First-principles data

- monoclinic HfO₂ (space group P2₁/c), N atom occupying an O lattice site (N_O), threefold O site, charge -1, no free-carrier scattering, 1e20 defects/cm³, averaged over directions: PBEsol (partly with r²SCAN force constants) + T-matrix and Boltzmann transport (remark: the same calculation in r2SCAN missed its lab check on dopants that give free carriers; the defect's scattering is probably a little low; the host's anharmonic force constants fit less well than usual) kL (T = 200 K) 21.0 W/mK, kL (T = 400 K) 9.32 W/mK, kL (T = 600 K) 6.22 W/mK
- zinc-blende GaAs (space group F-43m), interstitial Ni, neutral, 1e20 defects/cm³: r²SCAN + T-matrix and Boltzmann transport (remark: this method missed its lab check) kL (T = 200 K) 34.8 W/mK, kL (T = 400 K) 19.5 W/mK, kL (T = 600 K) 13.6 W/mK
- wurtzite AlN (space group P63mc), K on Al's site, charge -2, no free-carrier scattering, 1e20 defects/cm³, averaged over directions: r²SCAN + T-matrix and Boltzmann transport (remark: this method missed its lab check on dopants that give free carriers; the defect's scattering is probably a little low) kL (T = 200 K) 174 W/mK, kL (T = 400 K) 98.5 W/mK, kL (T = 600 K) 72.1 W/mK
- zinc-blende GaP, La atom occupying a Ga lattice site (La_Ga), neutral, 1e20 defects/cm³: r²SCAN + T-matrix and Boltzmann transport (remark: this method missed its lab check; rough, as an atom is too loosely held to be harmonic) kL (T = 200 K) 36.3 W/mK, kL (T = 400 K) 23.2 W/mK, kL (T = 600 K) 17.6 W/mK